DFT results

crystal; symmetry; functional; energy above the convex hull [meV/atom]; ρ [g/cm^3]
Co2Cr3O12; Pbcn; r²SCAN+U; 64; 3.18